Calculated properties

compound & method & remark & electron barrier [eV] & hole barrier [eV] \\
\hline
P63/mmc Ho(0001) on P63mc GaN(10-10) & r2SCAN+rVV10 with HSE06 band edges & this method failed a lab check: a barrier's change between two metals on one substrate; 4f levels left out & 0.383 & 2.82 \\